formula; symmetry; theory; result
Rb₂Zn₂AsP; P6̄m2; r2SCAN+rVV10 with independent particles and HSE06's gap; "IPA optical dielectric constant 7.24; spread of the absorption onset energy E_onset between polarisations 1.46 eV; theoretical maximum solar cell efficiency for a film 500 nm thick 28.4 %; α at λ = 589 nm 5.96 per μm"
Tl₃SbS₃; R3m; DFT (r2SCAN); electronic dielectric constant 9.13